{"compound": "Hf₆NiAl₂", "space_group": "P6̄2m", "method": "r2SCAN, intrinsic part, bands filled at 300 K", "spin Hall conductivity in r2SCAN with the spin along its own flow [ħ/e S/cm]": 134, "spin Hall conductivity in r2SCAN [ħ/e S/cm]": -173}
{"compound": "BiSbTe3", "space_group": "P2/m", "system": "(001) surface", "method": "r2SCAN+rVV10", "ionization energy [eV]": 5.38}
{"compound": "AuAsS", "space_group": "Pca2₁", "method": "r2SCAN+rVV10", "shear modulus [GPa]": 21, "Young's modulus [GPa]": 55}
{"compound": "MgBe₂Te₃", "space_group": "Cc", "system": "temperature: 300, mass of: Mg, mass: 200.6", "method": "Boltzmann equation in r2SCAN, with Mg's mass set to 200.6", "share of the lattice thermal conductivity that is tunnelling between modes at 300 K by the Boltzmann equation in r2SCAN, with one element's mass changed [%]": 1.36, "share of the heat-carrying phonons' scattering that is by four-phonon collisions at 300 K by the Boltzmann equation in r2SCAN, with one element's mass changed [%]": 6.2, "free path beyond which half of the heat is carried at 300 K by the Boltzmann equation in r2SCAN, with one element's mass changed [nm]": 248.9, "lattice thermal conductivity along a at 300 K by the Boltzmann equation in r2SCAN, with one element's mass changed [W/(m K)]": 6.29, "lattice thermal conductivity along b at 300 K by the Boltzmann equation in r2SCAN, with one element's mass changed [W/(m K)]": 5.97, "lattice thermal conductivity along c at 300 K by the Boltzmann equation in r2SCAN, with one element's mass changed [W/(m K)]": 6.47}
{"compound": "Si₂Te", "space_group": "P2/c", "system": "temperature: 300", "method": "r2SCAN+rVV10", "remark": "without scattering by electrons", "lattice thermal conductivity in its best direction at 300 K by the Boltzmann equation in r2SCAN [W/(m K)]": 15.36, "mean lattice thermal conductivity with one isotope of each element at 300 K by the Boltzmann equation in r2SCAN [W/(m K)]": 8.03, "lattice thermal conductivity along a at 300 K by the Boltzmann equation in r2SCAN [W/(m K)]": 15.21, "lattice thermal conductivity along b at 300 K by the Boltzmann equation in r2SCAN [W/(m K)]": 1.08, "lattice thermal conductivity along c at 300 K by the Boltzmann equation in r2SCAN [W/(m K)]": 6.66}
{"compound": "hafnium diarsenide (HfAs₂)", "space_group": "Pnma", "method": "r2SCAN, from the optical spectrum", "plasma energy of the free electrons [eV]": 1.67}
{"compound": "CaTi₂S₄", "space_group": "P1̄", "method": "r2SCAN", "magnetic moment [μB per atom]": 0.00}
{"compound": "B2 OsAl", "method": "r2SCAN", "bulk modulus [GPa]": 257}
{"compound": "Mg₂NiIr₅B₂", "space_group": "P4/mbm", "method": "r2SCAN", "density [g/cm³]": 14.33, "energy above competing phases [meV/atom]": -22, "cohesive energy [eV/atom]": 6.04, "states at Fermi level [per eV per atom]": 0.37}
{"compound": "CaCd₂O₃", "space_group": "Immm", "system": "temperature: 900, carriers: holes, doping: 19", "method": "r2SCAN", "ratio of the best axis's peak power factor with holes at 900 K by AMSET to the worst axis's at that doping": 4.7, "peak figure of merit with holes at 900 K for an assumed lattice": 0.85, "holes' deformation potential [eV]": 1.2, "electronic permittivity, as AMSET was given it": 4.8, "static permittivity, as AMSET was given it": 16.1, "polar phonon's effective energy [meV]": 61}
{"compound": "Sm₂Pd₂In", "space_group": "P4/mbm", "method": "r2SCAN", "density [g/cm³]": 9.12, "energy above competing phases [meV/atom]": -17, "states at Fermi level [per eV per atom]": 0.54}
{"compound": "tetragonal strontium molybdate(VI)", "method": "Boltzmann equation in r2SCAN", "share of the lattice thermal conductivity that is tunnelling between modes at 300 K by the Boltzmann equation in r2SCAN [%]": 7.45, "ratio of the best direction's lattice thermal conductivity to the worst's at 300 K by the Boltzmann equation in r2SCAN": 1.17, "lattice thermal conductivity in its worst direction at 300 K by the Boltzmann equation in r2SCAN [W/(m K)]": 3.32, "mean width of the phonons, as a share of their frequency, at 300 K by the Boltzmann equation in r2SCAN [%]": 2.13, "mean lattice thermal conductivity at 300 K by the Boltzmann equation in r2SCAN [W/(m K)]": 3.70, "mean lattice thermal conductivity in r2SCAN at 300 K in grains of 20 nm [W/(m K)]": 2.1, "experiment": "thermal conductivity 0.041 W/(cm K) (scheelite, single crystal, along c)"}
{"compound": "Nd5Ga2", "space_group": "C2/c", "method": "r2SCAN", "formation energy [eV per atom]": -0.38}
{"compound": "L12 Ni₃Ge (110) surface", "method": "r2SCAN", "work function [eV]": 4.69}
{"compound": "hexagonal barium monoaluminate", "space_group": "P6₃", "method": "r2SCAN with the gap of HSE06, with independent particles", "film's extinction coefficient k at 193 nm": 0.01, "film's refractive index n at 193 nm": 1.95}
{"compound": "LiV₃O₆", "space_group": "R3", "method": "r2SCAN", "largest atomic moment [μB]": 1.23, "magnetisation [T]": 0.49, "lead of parallel spins over the best other order [meV per magnetic atom]": 36}
{"compound": "stannous chlorofluoride (SnClF)", "space_group": "Pnma", "system": "(001) surface", "method": "r2SCAN+rVV10", "surface energy [J/m²]": 0.15}
{"compound": "InSiO₃", "space_group": "P3̄1m", "method": "r2SCAN", "magnetic moment [μB per atom]": 0.00}
{"compound": "Sr₂In₂SnS₇", "space_group": "P2₁/m", "method": "r2SCAN+rVV10", "volume [Å³ per atom]": 23.2}
{"compound": "CaBi₂Te₄", "space_group": "R3̄m", "method": "derived from AMSET without the carriers' screening of phonons (r2SCAN's bands fitted to HSE06's, with spin-orbit coupling), and from the phonons' Boltzmann equation (r2SCAN+rVV10)", "peak figure of merit with holes at 600 K for the lattice scaled from 300 K": 0.141}
{"compound": "indium(II) sulfide (InS)", "space_group": "Pnnm", "system": "temperature: 300", "method": "Boltzmann equation in PBEsol", "remark": "relaxed again to an a axis 7% shorter than its try's", "mean lattice thermal conductivity at 300 K by the Boltzmann equation in PBEsol [W/(m K)]": 4.13, "lattice thermal conductivity in its worst direction at 300 K by the Boltzmann equation in PBEsol [W/(m K)]": 2.37, "ratio of the best direction's lattice thermal conductivity to the worst's at 300 K by the Boltzmann equation in PBEsol": 2.48, "mean width of the phonons, as a share of their frequency, at 300 K by the Boltzmann equation in PBEsol [%]": 2.27, "share of the lattice thermal conductivity that is tunnelling between modes at 300 K by the Boltzmann equation in PBEsol [%]": 2.52}
{"compound": "LaMoO₃", "space_group": "Pnma", "system": "temperature: 300", "method": "r2SCAN+U", "share of the heat-carrying phonons' scattering that is by four-phonon collisions at 300 K by the Boltzmann equation in r2SCAN+U [%]": 7.9, "free path beyond which half of the heat is carried at 300 K by the Boltzmann equation in r2SCAN+U [nm]": 46.2}
{"compound": "Ba₃ZnTiWO₉", "space_group": "P3m1", "method": "r2SCANh", "volume [Å³ per atom]": 13.3}
{"compound": "lanthanum gallium garnet (La₃Ga₅O₁₂)", "space_group": "Ia3̄d", "method": "r2SCAN", "magnetic moment [μB per atom]": 0.00}